Computed values

1. PtPdCoMn (space group Pmm2, No. 25): DFT (r2SCAN) (remark: not the ground state) electronic density of states near the Fermi level (within about 0.2 eV) 0.677 states/eV per atom, mean Fermi velocity ⟨vF⟩ 3.728 10⁵ m/s, spin polarization ratio near the Fermi energy -55.87 %, largest local spin magnetic moment μ_spin 3.989 μB
2. Nb2SiS (space group Imm2): revTPSS (remark: doubtful) electronic density of states near the Fermi level (within about 0.2 eV) 0.181 states/eV per atom
3. Ru4YLaAs4 (space group C2/m, No. 12), using the LaYRu4P4 cell parameters: DFT-PBE electronic density of states near the Fermi level (within about 0.2 eV) 0.441 states/eV per atom
4. PdNiSi2 (space group Pmn21), +2.4% uniaxial strain along [010]: DFT-PBEsol electronic density of states near the Fermi level (within about 0.2 eV) 0.273 states/eV per atom, elastic strain energy 3.627 meV per atom, uniaxial normal stress (compression negative) 2.690 GPa
5. 1T-tantalum disulfide, ε_[1-100] = -1%, uniaxial: PBE+D3(BJ) electronic density of states near the Fermi level (within about 0.2 eV) 0.456 states/eV per atom, mean Fermi velocity ⟨vF⟩ 5.688 10⁵ m/s, elastic strain energy 0.965 meV per atom, uniaxial normal stress (compression negative) -1.779 GPa
6. Fe2SbPSe6, sheet: DFT-PBE electronic density of states near the Fermi level (within about 0.2 eV) 0.829 states/eV per atom, spin polarization ratio near the Fermi energy -88.71 %, largest local spin magnetic moment μ_spin 0.917 μB
7. tetra-auricupride (CuAu): DFT-PBE electronic density of states near the Fermi level (within about 0.2 eV) 0.315 states/eV per atom, energy relative to the P-6m2 phase -86.96 meV per atom
8. MoTaN2 (space group P4/mmm): r²SCAN+rVV10 (remark: doubtful) electronic density of states near the Fermi level (within about 0.2 eV) 0.530 states/eV per atom